DFT results

When the band of the scissor of PH2 bonded to Si (one mode per cell) at the reacting site after the step PH3(g) → PH2* + H* (at two bonded surface atoms (bare Si and bare Si)) on Si(110) covered with hydrogen except at the reacting site (1.3 nm² cell) is calculated with DFT-PBEsol (remark: the product may have lower forms), the harmonic wavenumber is 1017 cm-1.

We ran DFT-PBEsol on the band of the bend of OH bonded to Si (the highest in wavenumber of 3 such; one mode per cell) at the reacting site before the step Hf-O-H* + ZrCl4 → Hf-O-ZrCl3* + HCl (earlier: HfCl4 binds at O-H and loses Cl as HCl, then H2O replaces the grafted group's Cl with OH, releasing HCl (three times)) on α-cristobalite SiO2(101) surface with 4.9 single silanol groups per nm² (1.6 nm² cell) (remark: such values missed their lab check in r2SCAN+rVV10) and found that its harmonic wavenumber is 1108 cm-1.